Calculated properties

transition-state theory on r2SCAN+rVV10 run on amorphous-phase ZnSnO3, one H2 molecule, at one cell's bottleneck, centred 1.52 Å from the nearest atom of the undisturbed glass, closest contact H to O 1.85 Å (remark: not checked against measurements; a learned potential made the glass; bonds of the glass change; for the intact gas, which may also react with the glass; one of the path's saddles is unconfirmed, so the barrier may be too low; a lower path may be missing; uncertain by an order of magnitude or more; a real film may be far more permeable) finished: log₁₀ gas permeability in mol·m/(m²·s·Pa), that cell, dilute limit, 25 °C = -44.1, log₁₀ gas permeability in mol·m/(m²·s·Pa), that cell, dilute limit, 200 °C = -32.9, log₁₀ gas permeability in mol·m/(m²·s·Pa), that cell, dilute limit, 400 °C = -27.2
transition-state theory on r2SCAN+rVV10 run on amorphous GeSe2, one CO2 molecule, at one cell's bottleneck, centred 2.13 Å from the nearest atom of the undisturbed glass, closest contact O to Se 2.97 Å (remark: not checked against measurements; a learned potential made the glass; may hold only below about 10^5 Pa; uncertain by an order of magnitude or more; a real film may be far more permeable) finished: log₁₀ gas permeability in mol·m/(m²·s·Pa), that cell, dilute limit, 25 °C = -20.7
transition-state theory on PBE0-D3(BJ) on r2SCAN+rVV10 geometries run on amorphous-phase CaMgSi2O6, one H2O molecule (remark: not checked against measurements; a learned potential made the glass; for the intact gas, which may also react with the glass; uncertain by an order of magnitude or more; a real film may be far more permeable; in some cells the gas reacts beyond the saddle, or a lower path may be missing, or one of the path's saddles is unconfirmed, so the barrier may be too low) finished: log10 of the permeability coefficient in mol/(m·s·Pa) at infinite dilution and 200 °C, median over 5 simulation cells = -21.2, log10 of the permeability coefficient in mol/(m·s·Pa) at infinite dilution and 400 °C, median over 5 simulation cells = -19.7, log10 of the permeability coefficient in mol/(m·s·Pa) at infinite dilution and 900 °C, median over 5 simulation cells = -18.1
transition-state theory on PBE0-D3(BJ) on r2SCAN+rVV10 geometries run on amorphous-phase La2Si2O7, one H2 molecule (remark: not checked against measurements; a learned potential made the glass; uncertain by an order of magnitude or more; a real film may be far more permeable; in some cells a lower path may be missing, or the barrier is only a lower bound for its path, or a structure isn't fully relaxed, or the top is approximate, as no saddle converged) finished: log10 of the permeability coefficient in mol/(m·s·Pa) at infinite dilution and 25 °C, median over 5 simulation cells = -30.1, log10 of the permeability coefficient in mol/(m·s·Pa) at infinite dilution and 200 °C, median over 5 simulation cells = -24.0, log10 of the permeability coefficient in mol/(m·s·Pa) at infinite dilution and 400 °C, median over 5 simulation cells = -20.9, log10 of the permeability coefficient in mol/(m·s·Pa) at infinite dilution and 900 °C, median over 5 simulation cells = -17.8
transition-state theory on r2SCAN+rVV10 run on amorphous Na2Si2O5, one H2O molecule, at one cell's bottleneck, in a ring of 4 Na, 2 Si and 6 O atoms, centred 0.4 Å from the nearest atom of the undisturbed glass, closest contact H to O 1.60 Å (remark: not checked against measurements; a learned potential made the glass; bonds of the glass change; may hold only below about 10^-8 Pa; for the intact gas, which may also react with the glass; a lower path may be missing; uncertain by an order of magnitude or more; a real film may be far more permeable) finished: log₁₀ gas permeability in mol·m/(m²·s·Pa), that cell, dilute limit, 25 °C = -20.1
transition-state theory on r2SCAN+rVV10 run on amorphous-phase Ga2O3, one Kr atom, at one cell's bottleneck, in a ring of 5 Ga and 5 O atoms, centred 1.58 Å from the nearest atom of the undisturbed glass, closest contact Kr to Ga 2.58 Å (remark: not checked against measurements; a learned potential made the glass; bonds of the glass change; a lower path may be missing; uncertain by an order of magnitude or more; a real film may be far more permeable) finished: log₁₀ gas permeability in mol·m/(m²·s·Pa), that cell, dilute limit, 25 °C = -90.9, log₁₀ gas permeability in mol·m/(m²·s·Pa), that cell, dilute limit, 200 °C = -62.7, log₁₀ gas permeability in mol·m/(m²·s·Pa), that cell, dilute limit, 400 °C = -48.4
transition-state theory on r2SCAN+rVV10 run on amorphous organosilicate dielectric (SiCOH) with a CH2 bridge fraction of 0.25 (model composition Si32C16O48H32), one HF molecule, at one cell's bottleneck, in a ring of 11 Si, 5 C and 6 O atoms, centred 1.52 Å from the nearest atom of the undisturbed glass, closest contact F to H 2.17 Å (remark: not checked against measurements; the glass is a bond-switching model; uncertain by an order of magnitude or more; a real film may be far more permeable) finished: log₁₀ gas permeability in mol·m/(m²·s·Pa), that cell, dilute limit, 200 °C = -12.4, log₁₀ gas permeability in mol·m/(m²·s·Pa), that cell, dilute limit, 400 °C = -12.6
transition-state theory on r2SCAN+rVV10 run on amorphous-phase GeS2, one NH3 molecule (remark: not checked against measurements; a learned potential made the glass; may hold only below about 10^-7 Pa; uncertain by an order of magnitude or more; a real film may be far more permeable; in some cells one of the path's saddles is unconfirmed, so the barrier may be too low, or a lower path may be missing, or the barrier is only a lower bound for its path, or the top is approximate, as no saddle converged) finished: log10 of the permeability coefficient in mol/(m·s·Pa) at infinite dilution and 25 °C, median over 5 simulation cells = -15.7
transition-state theory on r2SCAN+rVV10 run on amorphous-phase SnO2, one Ne atom, at one cell's bottleneck, in a ring of 5 Sn and 5 O atoms, centred 1.64 Å from the nearest atom of the undisturbed glass, closest contact Ne to O 2.19 Å (remark: not checked against measurements; a learned potential made the glass; uncertain by an order of magnitude or more; a real film may be far more permeable) finished: log₁₀ gas permeability in mol·m/(m²·s·Pa), that cell, dilute limit, 25 °C = -60.3, log₁₀ gas permeability in mol·m/(m²·s·Pa), that cell, dilute limit, 200 °C = -43.1, log₁₀ gas permeability in mol·m/(m²·s·Pa), that cell, dilute limit, 400 °C = -34.4
transition-state theory on r2SCAN+rVV10 run on a-SiOₓ (x = 1.75, Si40O70 model), one NH3 molecule, at one cell's bottleneck, in a ring of 8 Si and 7 O atoms, centred 2.39 Å from the nearest atom of the undisturbed glass, closest contact H to O 1.98 Å (remark: not checked against measurements; the glass is a bond-switching model; may hold only below about 10^3 Pa; uncertain by an order of magnitude or more; a real film may be far more permeable) finished: log₁₀ gas permeability in mol·m/(m²·s·Pa), that cell, dilute limit, 25 °C = -20.5
transition-state theory on r2SCAN+rVV10 run on amorphous-phase LaAlO3, one H2 molecule, at one cell's bottleneck, in a ring of 2 Al, 4 La and 6 O atoms, centred 1.61 Å from the nearest atom of the undisturbed glass, closest contact H to O 1.61 Å (remark: not checked against measurements; a learned potential made the glass; bonds of the glass change; for the intact gas, which may also react with the glass; uncertain by an order of magnitude or more; a real film may be far more permeable) finished: log₁₀ gas permeability in mol·m/(m²·s·Pa), that cell, dilute limit, 25 °C = -40.5, log₁₀ gas permeability in mol·m/(m²·s·Pa), that cell, dilute limit, 200 °C = -30.6, log₁₀ gas permeability in mol·m/(m²·s·Pa), that cell, dilute limit, 400 °C = -25.7
transition-state theory on r2SCAN+rVV10 run on amorphous-phase Nb2O5, one H2O molecule, at one cell's bottleneck, in a ring of 5 Nb and 5 O atoms, centred 1.65 Å from the nearest atom of the undisturbed glass, closest contact H to O 2.17 Å (remark: not checked against measurements; a learned potential made the glass; bonds of the glass change; for the intact gas, which may also react with the glass; one of the path's saddles is unconfirmed, so the barrier may be too low; a lower path may be missing; uncertain by an order of magnitude or more; a real film may be far more permeable) finished: log₁₀ gas permeability in mol·m/(m²·s·Pa), that cell, dilute limit, 200 °C = -21.0, log₁₀ gas permeability in mol·m/(m²·s·Pa), that cell, dilute limit, 400 °C = -19.4
transition-state theory on r2SCAN on r2SCAN+rVV10 geometries run on amorphous ZrSiO4, one H2 molecule (remark: not checked against measurements; a learned potential made the glass; uncertain by an order of magnitude or more; a real film may be far more permeable) finished: log10 of the permeability coefficient in mol/(m·s·Pa) at infinite dilution and 25 °C, median over 5 simulation cells = -33.2, log10 of the permeability coefficient in mol/(m·s·Pa) at infinite dilution and 200 °C, median over 5 simulation cells = -25.7, log10 of the permeability coefficient in mol/(m·s·Pa) at infinite dilution and 400 °C, median over 5 simulation cells = -21.9, log10 of the permeability coefficient in mol/(m·s·Pa) at infinite dilution and 900 °C, median over 5 simulation cells = -18.2
transition-state theory on r2SCAN+rVV10 run on a-SiOₓ (x = 1.5, Si44O66 model), one HF molecule, at one cell's bottleneck, in a ring of 7 Si and 7 O atoms, centred 2.33 Å from the nearest atom of the undisturbed glass, closest contact H to O 1.53 Å (remark: not checked against measurements; the glass is a bond-switching model; uncertain by an order of magnitude or more; a real film may be far more permeable) finished: log₁₀ gas permeability in mol·m/(m²·s·Pa), that cell, dilute limit, 200 °C = -16.4, log₁₀ gas permeability in mol·m/(m²·s·Pa), that cell, dilute limit, 400 °C = -16.0, log₁₀ gas permeability in mol·m/(m²·s·Pa), that cell, dilute limit, 900 °C = -15.5
transition-state theory on r2SCAN+rVV10 run on amorphous-phase GeO2, one He atom, at one cell's bottleneck, in a ring of 7 Ge and 7 O atoms, centred 1.95 Å from the nearest atom of the undisturbed glass, closest contact He to O 2.32 Å (remark: not checked against measurements; a learned potential made the glass; uncertain by an order of magnitude or more; a real film may be far more permeable) finished: log₁₀ gas permeability in mol·m/(m²·s·Pa), that cell, dilute limit, 25 °C = -20.8, log₁₀ gas permeability in mol·m/(m²·s·Pa), that cell, dilute limit, 200 °C = -18.0, log₁₀ gas permeability in mol·m/(m²·s·Pa), that cell, dilute limit, 400 °C = -16.6
transition-state theory on r2SCAN+rVV10 run on low-density a-SiO2, one NO molecule, at one cell's bottleneck, centred 2.93 Å from the nearest atom of the undisturbed glass, closest contact N to O 2.95 Å (remark: not checked against measurements; the glass is a bond-switching model; the search can miss sites where the gas takes an electron or reacts; what the saddle joins is unconfirmed; the top is approximate, as no saddle converged; uncertain by an order of magnitude or more; a real film may be far more permeable) finished: log₁₀ gas permeability in mol·m/(m²·s·Pa), that cell, dilute limit, 25 °C = -11.2, log₁₀ gas permeability in mol·m/(m²·s·Pa), that cell, dilute limit, 200 °C = -12.1, log₁₀ gas permeability in mol·m/(m²·s·Pa), that cell, dilute limit, 400 °C = -12.5, log₁₀ gas permeability in mol·m/(m²·s·Pa), that cell, dilute limit, 900 °C = -12.8